{"formula": "dimerized Si(100) slab (2×1 reconstruction, one terminal H per dimer atom)", "case": "band of the wag of CH2 bonded to C and N (mixed with the umbrella of CH3 bonded to C; one mode per cell) at the reacting site after the step Si-H* + Hf(NEtMe)4 → Si-NEtMe* + HfH(NEtMe)3, 1.2 nm² per periodic cell", "xc": "r2SCAN+rVV10", "remark": "not checked against measurements; the product may have lower forms", "infrared intensity per cell for polarization perpendicular to the surface [km/mol]": 1.7}
{"formula": "α-cristobalite SiO2(101) with 4.9 single silanols per nm²", "case": "band of the bend of OH bonded to Si (mixed with the bend of OH bonded to Ge; the higher in wavenumber of 2 such; one mode per cell) at the reacting site before the step Ge-O-H* + HfCl4 → Ge-O-HfCl3* + HCl (earlier: GeCl4 binds at O-H and loses Cl as HCl, then H2O replaces the grafted group's Cl with OH, releasing HCl (three times)), 1.6 nm² cell", "xc": "rev-vdW-DF2", "remark": "not checked against measurements", "infrared intensity per cell for polarization perpendicular to the surface [km/mol]": 15}